{"compound": "Si3N4", "space_group": "P63/m", "system": "β-Si3N4-type structure, in biaxial tension in (10-10), equal strains in the plane, free along its normal", "method": "r²SCAN", "length of the most stretched Si–N bond at 0% biaxial strain [Å]": 1.735, "length of the most stretched Si–N bond at 0.8% biaxial strain [Å]": 1.745, "length of the most stretched Si–N bond at 2% biaxial strain [Å]": 1.759, "length of the most stretched Si–N bond at 4% biaxial strain [Å]": 1.785, "length of the most stretched Si–N bond at 6% biaxial strain [Å]": 1.812, "length of the most stretched Si–N bond at 8% biaxial strain [Å]": 1.842}